Computed values

DFT (r2SCAN) run on Tc6CoGe (Pmm2, No. 25) finished: density ρ = 10.92 g/cm3, formation energy ΔE_cp relative to the most competing phases = 50 meV atom⁻¹, cohesive energy E_c = 5.78 eV/atom, total DOS at the Fermi energy = 0.66 per eV per atom
DFT (r2SCAN) run on MoBe4C3 (R-3m, No. 166) finished: density ρ = 4.57 g/cm3, formation energy ΔE_cp relative to the most competing phases = 89 meV atom⁻¹, cohesive energy E_c = 5.63 eV/atom, total DOS at the Fermi energy = 0.10 per eV per atom